DFT results

Formula & Space group & System & Functional & Remark & Result \\
\hline
LiTlCl4 & C2/m & - & HISS & - & calculated smallest direct gap 4.095 eV \\
NbMo3C2N2 & P-6m2 & neutral N vacancy, 32-atom cell & HSE06 & - & density of states within about 0.4 eV of the Fermi level 0.236 states/eV per atom \\
Ca$_{2}$SnTe$_{3}$ & No. 164 & (11$\bar{2}$0) face, film thickness 4.5 Å & HISS & - & ionization potential 5.44 eV \\
CN & Pnnm & (010) surface, 7.9 Å film & HSEsol & doubtful & work function 4.29 eV \\